DFT results

## single Mn atom on freestanding monolayer h-BN with one B vacancy
RPBE on r²SCAN+rVV10 geometries results
remark: not checked against measurements; leaving the opening costs more
through-sheet diffusion barrier from where the atom lands: 0.74 eV

## low-density non-crystalline InGaZnO4 (mass density 4.75 g/cm³), O atom (bonded to 1 In and 2 Ga; 3.36 Å from the defect) at interstitial H (charge +1; as a hydroxyl; nearest metals Ga at 2.4 Å, In at 2.7 Å, Ga at 3.3 Å, Zn at 3.5 Å and Ga at 3.7 Å)
LAK on r²SCAN geometries results
remark: such values missed their lab check; a learned potential made the glass
¹⁷O quadrupole coupling constant (C_Q): 5.37 MHz